Task: estimate the r2SCAN+U result for MoW12Sc11O48 (P2/m) (remark: the magnetic order is undecided).
Answer: magnetic moment per atom 0.21 μB per atom

Task: estimate the r2SCAN+rVV10 result for zinc-blende BePo (F-43m).
Answer: magnetic moment per atom 0.00 μB per atom

Task: estimate the r2SCAN+rVV10 result for FeVTe2 (P21/c).
Answer: volume 23.8 Å³ per atom

Task: estimate the DFT (r2SCAN) result for the (10-1) facet of Zn2Eu2P3 (C2/m) (remark: on (10−1), N next to Eu, H to Eu and P).
Answer: kinetic barrier to dissociation of surface-bound NH3 with the r2SCAN meta-GGA 1.08 eV, dissociative adsorption barrier of gas-phase NH3 (r2SCAN) 0.28 eV, E_ads(dissociated NH3, adjacent fragments, r2SCAN) 0.12 eV and transition-state energy E_TS for dissociative adsorption of NH3 (r²SCAN) 0.277 eV

Q: What does r2SCAN+rVV10 give for AgSr6Ba2 (Fm-3m)?
A: The volume is 54.1 Å³ per atom.

Task: estimate the r2SCAN+D4 result for Li2TeO4 (P4122).
Answer: enthalpy of formation -1.72 eV/atom

Task: estimate the DFT (r2SCAN) result for the (0001) facet of TbBr (R-3m).
Answer: E_ads of OOH (r2SCAN) 4.043 eV

Task: estimate the DFT (r2SCAN) result for the (10-14) facet of TaZrC2 (R-3m).
Answer: E_ad (intact H2O, r2SCAN) -0.73 eV

Task: estimate the r2SCAN+rVV10 result for the (310) facet of MgLu2Se4 (Fd-3m).
Answer: surface energy 0.83 J/m²

Task: estimate the r2SCAN+rVV10 result for GaMg2CuTe4 (I-42m).
Answer: mass density 4.78 g/cm³, E_hull (compound itself excluded from the hull) 41 meV per atom and cohesive energy 3.24 eV/atom

Task: estimate the DFT (r2SCAN) result for NbTa12Bi3O36 (P1).
Answer: enthalpy of formation -2.80 eV/atom

Q: What does r2SCAN+U+rVV10 give for WTiCa2O6 (P21/c)?
A: The largest site-resolved magnetic moment is 0.84 Bohr magnetons, the saturation magnetization is 0.00 T and the energy of the lowest non-ferromagnetic order relative to the ferromagnetic state is -15 meV per magnetic atom.